Formula	Functional	Remark	Result
Pm-3m HfRu(110) on Pm-3m KZnF3(110)	r2SCAN+rVV10	this method failed a lab check: work of separation	ideal work of separation 1.86 J/m^2
Pm-3m CoAl(100) on P21/m ZrS3(001)	r2SCAN+rVV10	this method failed a lab check: work of separation	ideal work of separation 2.92 J/m^2
Hf (0001)–SrO (001) (rock salt type) interface	r2SCAN+rVV10	this method failed its lab check	ideal work of separation 1.20 J/m^2; adhesion energy W_ad (capped at twice the metal's surface energy) 1.20 J/m^2; contact angle (CA) 117 deg
Na(110) on Al2O3(0001) (corundum structure)	r2SCAN+rVV10	this method failed its lab check	ideal work of separation 1.12 J/m^2; adhesion energy W_ad (capped at twice the metal's surface energy) 0.53 J/m^2; contact angle (CA) 0 deg
cubic AlAs (110) with a hexagonal ZnS (10-10) [4H polytype] overlayer	r2SCAN+rVV10	-	ideal work of separation 0.53 J/m^2; shortest film–substrate distance 2.34 angstrom; dipole potential step across the interface 0.40 eV
Au (111)–ScPO4 (100) (zircon type) interface	r2SCAN+rVV10	this method failed a lab check: a work of adhesion's change between two substrates	ideal work of separation 0.48 J/m^2; adhesion energy W_ad (capped at twice the metal's surface energy) 0.48 J/m^2; contact angle (CA) 128 deg
Fm-3m Ir2P(100) on P63mc MgTe(11-20)	r2SCAN+rVV10	this method failed a lab check: work of separation	ideal work of separation 1.91 J/m^2
cubic BP (110) with a tetragonal CrO2 (110) overlayer	r2SCAN+rVV10	this method failed a lab check: work of separation	ideal work of separation 2.42 J/m^2
Bi (0001)–NiSi2 (110) (fluorite type) interface	r2SCAN+rVV10	-	ideal work of separation 0.80 J/m^2; adhesion energy W_ad (capped at twice the metal's surface energy) 0.62 J/m^2; contact angle (CA) 0 deg; equilibrium interface separation d_eq 2.58 angstrom
orthorhombic Ba5Sb4 (001) with a hexagonal BeO (11-20) overlayer	r2SCAN+rVV10	-	ideal work of separation 0.40 J/m^2; shortest film–substrate distance 2.80 angstrom; dipole potential step across the interface 0.38 eV
rhombohedral Bi2GeTe4 (0001) with a trigonal HfTe2 (0001) overlayer	r2SCAN+rVV10	this method failed a lab check: work of separation	ideal work of separation 0.26 J/m^2
CsCl-type VTc (111) with a hexagonal AuSn (0001) overlayer	r2SCAN+rVV10	-	ideal work of separation 4.39 J/m^2; shortest film–substrate distance 2.69 angstrom; contact potential across the interface 0.68 eV